First-principles data

formula	symmetry	theory	mean bond length between the Nb site and its 9 nearest neighbours [angstrom]
HfNb2NiSi4	Pm	r2SCAN meta-GGA	2.731